Simulation summary

double perovskite LiLa$_{2}$RuO$_{6}$ was studied in MACE-MPA-0 (machine-learned potential), where its formation energy equals -2.6 eV per atom. orthorhombic BiSbO$_{4}$ (space group Cmc2$_{1}$, no. 36) was studied in DFT-r2SCAN, where its formation energy equals -1.5 eV per atom. Within DFT-HSE06, triclinic MnFeAu$_{4}$Pd$_{3}$ (space group P$\bar{1}$, no. 2) (P-1 order with 67% unlike pairs) (remark: doubtful: it includes the strain energy of another functional's geometry) is found to have a formation energy of -0.3 eV per atom. Within DFT-HSE06, Co4NiCu5 (space group P3m1) (remark: doubtful: it includes the strain energy of another functional's geometry) is found to have a formation energy of 0.1 eV per atom. orthorhombic Ni$_{2}$CuSn (space group Pmmn, no. 59) was studied in DFT (LDA), where its formation energy equals -0.2 eV per atom. monoclinic AlSiGe$_{2}$C$_{3}$N (space group Pm, no. 6) was studied in DFT-r2SCAN, where its formation energy equals -0.2 eV per atom. monoclinic Sr$_{2}$CoB$_{2}$O$_{6}$ (space group C2/m, no. 12) was studied in TPSS (remark: doubtful: it includes the strain energy of another functional's geometry), where its formation energy equals -2.4 eV per atom. Within PET-OMAD-S (machine-learned potential), trigonal ordered ZnSn$_{2}$Se$_{2.5}$Te$_{0.5}$ (space group P3m1, no. 156) is found to have a formation energy of -0.4 eV per atom. VRuCo2 (space group P4/mmm) was studied in DFT-PBEsol, where its formation energy equals -0.2 eV per atom. Within LAK, tetragonal RhPdIn$_{2}$ (space group P4/mmm, no. 123) (started as P4/mmm (form 1)) (remark: doubtful: it includes the strain energy of another functional's geometry) is found to have a formation energy of -0.5 eV per atom. rhombohedral CsRhS$_{2}$ (space group R$\bar{3}$m, no. 166) was studied in DFT (LDA), where its formation energy equals -1.1 eV per atom. rhombohedral Y$_{6}$NbSe$_{12}$ (space group R$\bar{3}$, no. 148) was studied in DFT-HSE06 (remark: doubtful: it includes the strain energy of another functional's geometry), where its formation energy equals -1.7 eV per atom. orthorhombic MnSnSb$_{2}$O$_{8}$ (space group Cmmm, no. 65) was studied in DFT-HSE06 (remark: not the ground state), where its formation energy equals -1.6 eV per atom. Within DFT-PBEsol, tetragonal ordered Mg$_{0.125}$Zn$_{0.875}$Se (space group I$\bar{4}$2m, no. 121) is found to have a formation energy of -0.7 eV per atom. Within DFT-PBEsol, rhombohedral NaScO$_{2}$ (space group R$\bar{3}$m, no. 166) is found to have a formation energy of -2.7 eV per atom. hexagonal VPb$_{2}$ (space group P6$_{2}$22, no. 180) was studied in DFT (LDA) (remark: not the ground state; doubtful: it includes the strain energy of another functional's geometry), where its formation energy equals 0.6 eV per atom. Within DFT-PBEsol, monoclinic Mg$_{2}$Cd$_{2}$Zn$_{3}$S$_{7}$ (space group Cm, no. 8) is found to have a formation energy of -0.9 eV per atom. Within OFR2, BaSrLiRuO6 (space group F-43m) is found to have a formation energy of -2.0 eV per atom. monoclinic SrAg$_{2}$SnS$_{3}$Se (space group P2$_{1}$, no. 4) was studied in DFT-r2SCAN, where its formation energy equals -0.9 eV per atom. Within DFT-PBEsol, cubic Ru$_{6}$CoNi (space group Pm$\bar{3}$, no. 200) is found to have a formation energy of 0.4 eV per atom. monoclinic ZnV$_{2}$S$_{6}$ (space group C2/m, no. 12) was studied in rev-vdW-DF2, where its formation energy equals -0.7 eV per atom. RbK4AgAs2 (space group R-3m) was studied in MACE-MPA-0 (machine-learned potential), where its formation energy equals -0.4 eV per atom. tetragonal Y$_{6}$Ga$_{2}$CN (space group P4/mmm, no. 123) was studied in DFT-r2SCAN, where its formation energy equals -0.9 eV per atom. monoclinic ordered Hf$_{0.25}$Ti$_{0.75}$S$_{2}$ (space group C2/m, no. 12) was studied in DFT-PBEsol, where its formation energy equals -1.3 eV per atom. YPt2P2 (space group P4/nmm) was studied in SevenNet-l3i5 (machine-learned potential), where its formation energy equals -0.9 eV per atom. Pt4Zn3Al (space group I4/mmm) was studied in r²SCAN+SOC, where its formation energy equals -0.7 eV per atom. rhombohedral CaYSeS (space group R3m, no. 160) was studied in DFT-PBEsol, where its formation energy equals -2.1 eV per atom. orthorhombic Rb$_{2}$CdPb (space group Cmcm, no. 63) was studied in DFT-PBEsol, where its formation energy equals -0.2 eV per atom. Within MS-B86bl, tetragonal Ni$_{4}$AgAl$_{3}$ (space group P4/mmm, no. 123) (remark: doubtful: it includes the strain energy of another functional's geometry) is found to have a formation energy of -0.5 eV per atom. ZrNb3Ru (space group R3m) was studied in DFT-PBEsol, where its formation energy equals -0.1 eV per atom. monoclinic ordered Hf$_{0.5}$Ti$_{0.5}$Se$_{2}$ (space group C2, no. 5) was studied in r²SCAN+D3(BJ), where its formation energy equals -1.4 eV per atom. Ag4AlGa3S8 (space group C2) was studied in DFT-r2SCAN, where its formation energy equals -0.7 eV per atom.